Simulation summary

TiLi3KS4 (P-43m)
functional: mTASK
directionally averaged hole effective mass (harmonic mean): 2.372 m_e

Ni3Si (Pm-3m), shear strain of +2.25% between the [110] and [001] directions
functional: BEEF-vdW
density of states within about 0.2 eV of the Fermi energy: 0.596 states/eV per atom
average band velocity magnitude at E_F: 1.433 10⁵ m/s
strain energy: 2.216 meV atom⁻¹
shear stress: 2.901 GPa

ZnCuSr2 (R3m)
functional: HSE
density of states within about 0.2 eV of the Fermi energy: 0.551 states/eV per atom
average band velocity magnitude at E_F: 5.791 10⁵ m/s

Pt9AlGa2 (P-3m1)
functional: r²SCAN
formation energy: -0.55 eV atom⁻¹